With HSE06 on r2SCAN geometries, we obtain for a Ga atom (neighbours O at 1.83, 1.84 and 1.87 Å; H at 1.59 Å; nearest metal Ga at 2.90 Å; 1.59 Å from the defect) at an O vacancy holding one H (charge +1; as H on metal; the missing O was bonded to 2 Ga and 1 Zn; nearest metals Ga at 1.7 Å, Zn at 2.0 Å, Ga at 2.5 Å, Zn at 2.9 Å and Ga at 3.1 Å) in amorphous Ga-Zn-O with Ga:Zn = 2:1 (remark: such values missed their lab check; a learned potential made the glass; includes a lasting rearrangement of the glass) a ⁷¹Ga C_Q of 13.2 MHz and a quadrupole asymmetry parameter η of 0.18.
Calculations on a Ga atom (bonded to 4 O; 2.97 Å from the defect) at interstitial H (charge -1; as H on metal; nearest metals Ga at 1.6 Å, Zn at 1.9 Å, Ga at 3.0 Å, Ga at 3.2 Å and Ga at 3.2 Å) in amorphous Ga-Zn-O with Ga:Zn = 5:1 with HSE06 on r2SCAN geometries (remark: such values missed their lab check; a learned potential made the glass; usually not the lowest form at this charge) yield a ⁷¹Ga C_Q of -12.0 MHz.
With LAK on r2SCAN geometries, we obtain for a Ga atom (with a share of the trapped electrons; neighbours O at 1.87, 1.88 and 1.90 Å; nearest metal In at 2.51 Å; 2.92 Å from the defect) at an O vacancy holding one H (charge -1; as H on metal; the missing O was bonded to 3 Ga; nearest metals Ga at 1.6 Å, Ga at 2.1 Å, Ga at 2.9 Å, In at 3.1 Å and In at 3.4 Å) in amorphous In-Ga-O with In:Ga = 1:2 (remark: such values missed their lab check; a learned potential made the glass; metals trap two of the electrons, and in HSE06 such forms are almost never as stable as charge +1; includes a lasting rearrangement of the glass; the sign means little, as η is near 1) a ⁷¹Ga C_Q of -15.3 MHz and a quadrupole asymmetry parameter η of 0.97.
Calculations on a Ga atom (bonded to 4 O; 3.92 Å from the defect) at an O vacancy with one H 2.9 Å away (charge -1; as H on metal; the missing O was bonded to 4 Ga; the metals nearest to the vacant site are Ga at 1.4 Å, Ga at 1.5 Å, Ga at 2.4 Å, Ga at 3.5 Å and Ga at 3.8 Å) in amorphous In-Ga-O with In:Ga = 1:5 with HSE06 on r2SCAN geometries (remark: such values missed their lab check; a learned potential made the glass; metals trap two of the electrons, and in HSE06 such forms are almost never as stable as charge +1) yield a ⁷¹Ga C_Q of 23.5 MHz.
Calculations on a Ga atom (bonded to 5 O; 3.61 Å from the defect) at an O vacancy holding one H (charge +1; as H on metal; the missing O was bonded to 3 Ga; nearest metals Ga at 1.8 Å, Ga at 2.2 Å, Ga at 2.3 Å, Ga at 3.1 Å and Ga at 3.6 Å) in Ga₂O₃ (amorphous) with HSE06 on r2SCAN geometries (remark: such values missed their lab check; a learned potential made the glass; the sign means little, as η is near 1) yield a ⁷¹Ga C_Q of 6.2 MHz.
Calculations on a Ga atom (bonded to 5 O at 1.86 to 2.03 Å) in amorphous oxide with a metal composition of In:Ga:Zn = 1:4:1 (melt-quench model no. 4, without defects) with LAK on r2SCAN geometries (remark: such values missed their lab check; a learned potential made the glass) yield a ⁷¹Ga C_Q of -11.4 MHz.
Calculations on a Ga atom (bonded to 4 O at 1.84 to 1.94 Å) in amorphous Ga-Zn-O with Ga:Zn = 1:1 (melt-quench model no. 7, without defects) with LAK on r2SCAN geometries (remark: such values missed their lab check; a learned potential made the glass) yield a ⁷¹Ga C_Q of 24.6 MHz.